DFT results

- Hg4STe3 [R3m], on the lattice of Cd4STe3: MGGAC density of states within about 0.2 eV of the Fermi level 0.030 states/eV per atom